compound & system & method & remark & mean Bader charge before the modification (lifted surface Ge bonded to 2 O of the added atoms) [e] & mean Bader charge after the modification (lifted surface Ge bonded to 2 O of the added atoms) [e] \\
\hline
Cl-capped Ge(111) (Cl:Ge = 1:1 in the top layer) carrying 14.4 adsorbed O per nm² & periodic surface cell, 1.25 nm² in area & r²SCAN+rVV10 & a rebuilt layer, which a real surface needn't reach & 0.52 & 2.22 \\